SrLa2Ga2 (P4/mbm) by r2SCAN -> Sr-site V_zz 8.70 ×10²¹ V/m², (V_xx − V_yy)/V_zz at the Sr site 0.00, magnitude of the Sr quadrupole coupling constant 64.2 MHz, highest ν_NQR(Sr) 10.7 MHz